Simulation summary

| Formula | Case | Method | Remark | Result |
|---|---|---|---|---|
| reaction Mo(PhEt)2* → Mo(PhEt)* + PhEt* on Mo(110) precovered with 9.1 H per nm² | 1.75 nm² cell, PhEt: ethylbenzene | harmonic transition-state theory on r²SCAN+rVV10//rev-vdW-DF2 | the same calculation in rev-vdW-DF2 missed its lab check on clean surfaces' barriers; the path may rise further; only an estimate, as no saddle converged; may be too fast, as any rise to the separated fragments isn't counted | log10(k_1/s⁻¹), forward step, T = 200 °C 1.9; log10(k_1/s⁻¹), forward step, T = 300 °C 3.7; log10(k_1/s⁻¹), forward step, T = 400 °C 5.0 |
| gaseous Si(SiCl3)Cl2 | name: dichloro(trichlorosilyl)silicon | B2GP-PLYP-D3(BJ)//ωB97X-D3(BJ) | - | ionization energy (adiabatic) 7.52 eV |
| In adatom on free-standing monolayer 2H-MoS2 | - | rev-vdW-DF2 | - | most stable charge state for E_F at midgap 1 e |
| fully H-covered 4H-SiC(0001) (one adatom on each surface Si site) | Cl atom (in Cl3Hf; bonded to Hf; Cl-Hf 2.33 Å) of the adsorbed product of the step Si-H* + HfCl4 → Si-HfCl3* + HCl, adsorbate coverage of 1.02 per nm² | HSE06 ΔSCF on r²SCAN+rVV10 geometries | not checked against measurements; the product may have lower forms | Cl 2p3/2 XPS chemical shift referenced to the Cl atom bonded to Hf in the free HfCl4 molecule -2.08 eV |
| amorphous In-Ga-Zn oxide (In:Ga:Zn = 1:3:6) | O atom (bonded to 4 Zn; 2.71 Å from the defect) at an O vacancy holding one H (charge -1; as H on metal; the missing O was bonded to 2 Ga and 2 Zn; nearest metals Ga at 1.8 Å, Ga at 2.2 Å, Zn at 2.4 Å, Zn at 2.6 Å and Zn at 2.9 Å) | HSE06 on r²SCAN geometries | such values missed their lab check; a learned potential made the glass; metals trap two of the electrons, and in HSE06 such forms are almost never as stable as charge +1 | ¹⁷O NMR quadrupolar coupling parameter C_Q -2.70 MHz |
| amorphous In-Ga-Zn oxide (In:Ga:Zn = 1:3:2) | O atom (bonded to 1 Ga and 2 Zn; 3.82 Å from the defect) at an O vacancy holding two H (charge +2; as one H on metal and a hydroxyl; the missing O was bonded to 1 In, 1 Ga and 2 Zn; nearest metals Ga at 1.7 Å, Zn at 2.1 Å, Zn at 2.3 Å, In at 2.8 Å and Ga at 3.5 Å) | r²SCAN | such values missed their lab check; a learned potential made the glass | ¹⁷O NMR quadrupolar coupling parameter C_Q 5.07 MHz; η_Q 0.17 |
| a regular Al-O bond near the interface of amorphous Al2O3 on amorphous In3GaZn2O8 | 2.8 Å into the amorphous Al2O3 from interface 2, total charge 0, reaction: Al-O + H2 → Al-H + H-O | r²SCAN | one path at one site in one model; the products have a lower arrangement; only H's modes are counted, with one too many at the saddle; not checked against measurements | zero-point energy contribution to the forward reaction barrier for hydrogen (¹H) 0.031 eV; ZPE correction to the forward barrier (D) 0.022 eV; ZPVE correction to the reverse reaction barrier with H -0.037 eV; zero-point energy correction to the reverse barrier for deuterium -0.026 eV; ZPE correction to ΔE_rxn with ordinary hydrogen (protium) 0.068 eV; ΔE_ZPE (reaction, D) 0.048 eV |
| rock salt AlN with O on 6.25% of the anion sites and compensating vacancies on 2.08% of the cation sites | stress-free, Al47N45O3 cell | HSE06 on r²SCAN+rVV10 geometries | this method missed its lab check | calculated bandgap (counting any defect levels) 6.06 eV |